DFT results

- Ni4PtCo2Mn (P-4m2, tetragonal): DFT-PBEsol density of states within about 0.4 eV of the Fermi level 1.470 states/eV per atom, spin polarisation near the Fermi level -21.08 %, largest spin moment on one atom 2.858 μB
- Cu7Cr (Fm-3m, cubic), V_Cr (q = 0), 32-atom supercell: DFT-r2SCAN density of states within about 0.4 eV of the Fermi level 0.344 states/eV per atom, spin polarisation near the Fermi level -1.28 %, net spin moment of the cell 12.61 μB, largest spin moment on one atom 3.588 μB
- Ca2Pt4ZnSi3 (P-4m2), neutral Pt vacancy (site 1 of 3), 40-atom cell: HSE03 density of states within about 0.4 eV of the Fermi level 0.422 states/eV per atom
- InPd4La2Ge3 (P-4m2, tetragonal), Pd_Ge (q = 0) (4-fold site), 30-atom supercell: DFT-HSE06 density of states within about 0.4 eV of the Fermi level 0.507 states/eV per atom
- Co2FeNi6 (P-1): DFT-PBEsol density of states within about 0.4 eV of the Fermi level 1.137 states/eV per atom, spin polarisation near the Fermi level -61.05 %, largest spin moment on one atom 2.642 μB
- Cu4Te2S (P21/m, monoclinic), V_Cu (q = 0) (site 2 of 3), 28-atom supercell: DFT-PBEsol density of states within about 0.4 eV of the Fermi level 0.479 states/eV per atom
- MoSi2-type PdTi2 (I4/mmm, tetragonal), W_Ti, 1/18 substitution: DFT-r2SCAN density of states within about 0.4 eV of the Fermi level 0.749 states/eV per atom
- MoTiC (R3m, rhombohedral), N_C (site 2 of 2), 1/8 substitution: DFT-PBEsol density of states within about 0.4 eV of the Fermi level 0.720 states/eV per atom
- Ga2Cd3La2 (C2/m, monoclinic): DFT-r2SCAN density of states within about 0.4 eV of the Fermi level 0.572 states/eV per atom, shear modulus (Hill average) 28.81 GPa, Young's modulus (Hill average) 74.59 GPa, Poisson's ratio (Hill average) 0.294, longitudinal speed of sound in a polycrystal 3.691 km/s, transverse speed of sound in a polycrystal 1.992 km/s
- ordered SrMg0.5Zn0.5 (P4/mmm, tetragonal), Li_Zn, doped with 10% lithium: HISS density of states within about 0.4 eV of the Fermi level 0.709 states/eV per atom
- ZrTa2Ir9 (P4/mmm), neutral Ir vacancy (site 3 of 4), 24-atom cell: AM05 density of states within about 0.4 eV of the Fermi level 0.613 states/eV per atom
- MgTi4S8 (R-3m), N substituting for S (3-fold site), 1 in 32: vdW-DF3-opt1 density of states within about 0.4 eV of the Fermi level 0.444 states/eV per atom
- SnSc4SbTe2 (P2/m, monoclinic), Br_Te (site 1 of 2), doped with 25% bromine: DFT-PBEsol density of states within about 0.4 eV of the Fermi level 0.460 states/eV per atom
- Hf5ZrC3N3 (Amm2), S substituting for N (next to 5 Hf and 1 Zr), 16.7% S: rMS-RPBEl density of states within about 0.4 eV of the Fermi level 0.220 states/eV per atom
- luzonite (Cu3AsS4): HSE12 density of states within about 0.4 eV of the Fermi level 0.000 states/eV per atom
- Sn4Co3 (R-3m, rhombohedral): DFT-r2SCAN density of states within about 0.4 eV of the Fermi level 0.821 states/eV per atom
- Hf3Si2 (P4/mbm, tetragonal), Pd_Si, doped with 4.17% palladium: DFT-HSE06 density of states within about 0.4 eV of the Fermi level 0.510 states/eV per atom
- AlCuPt2 (P4/mmm, tetragonal), Ta_Al, 1/8 substitution: r2SCAN+D3(BJ)-ATM density of states within about 0.4 eV of the Fermi level 0.229 states/eV per atom
- TiHfCN (Pmm2), neutral Ti-on-Hf antisite (next to 2 C and 4 N), 32-atom cell: DFT-HSE06 density of states within about 0.4 eV of the Fermi level 0.231 states/eV per atom
- Ni4La2GeP3 (P4mm, tetragonal), V_La (q = 0) (next to 4 Ge, 4 La, 8 Ni and 6 P), 30-atom supercell: DFT-HSE06 density of states within about 0.4 eV of the Fermi level 0.378 states/eV per atom
- Ni3CuPd4Mn (Fmm2, orthorhombic): DFT-r2SCAN density of states within about 0.4 eV of the Fermi level 0.730 states/eV per atom, spin polarisation near the Fermi level -56.48 %, largest spin moment on one atom 3.928 μB, energy of mixing from MnPd4Cu4 and MnPd4Ni4 in the I4/mmm structure 14.34 meV/atom
- α-titanium aluminum carbide 312: DFT-PBEsol density of states within about 0.4 eV of the Fermi level 0.321 states/eV per atom
- NiPt2Co3Fe2 (C2, monoclinic), Ag_Ni, 1/4 substitution: DFT-r2SCAN density of states within about 0.4 eV of the Fermi level 0.718 states/eV per atom, spin polarisation near the Fermi level -65.31 %, net spin moment of the cell 50.38 μB, largest spin moment on one atom 3.102 μB
- Sc5Sb3S (P63/mcm), In substituting for Sc (8-fold site), 3.33% In: MS0 density of states within about 0.4 eV of the Fermi level 0.641 states/eV per atom
- NaCl-type indium(III) phosphide: DFT-HSE06 density of states within about 0.4 eV of the Fermi level 0.404 states/eV per atom
- WTaSi (Pnma, orthorhombic), V_W (q = 0), 24-atom supercell: DFT-PBEsol density of states within about 0.4 eV of the Fermi level 0.499 states/eV per atom
- Mg7Sb (Fm-3m): HSE12s density of states within about 0.4 eV of the Fermi level 0.332 states/eV per atom
- Mo2Ir3Rh3 (P-6m2), Fe substituting for Ir, 1 in 9: HISS density of states within about 0.4 eV of the Fermi level 0.472 states/eV per atom, spin polarisation near the Fermi level -7.92 %, net spin moment of the cell 0.140 μB, largest spin moment on one atom 3.333 μB
- Ca2CuO3 (dicalcium cuprate) (Immm, orthorhombic), Se_Cu, 1/5 substitution: DFT-PBEsol density of states within about 0.4 eV of the Fermi level 0.118 states/eV per atom
- Ru2Zr3Si4 (C2/m, monoclinic), V_Si (q = 0) (9-fold site), 27-atom supercell: r2SCAN+rVV10 density of states within about 0.4 eV of the Fermi level 0.501 states/eV per atom
- Ga4Zn5Ca2Sr (C2, monoclinic): DFT (LDA) density of states within about 0.4 eV of the Fermi level 0.352 states/eV per atom, energy of mixing from SrCa2Zn9 and SrCa2Ga9 in the R-3m structure -28.02 meV/atom
- Al6CuIrTi (P4mm, tetragonal), Ti_Ir (q = 0), 36-atom supercell: MVS density of states within about 0.4 eV of the Fermi level 0.416 states/eV per atom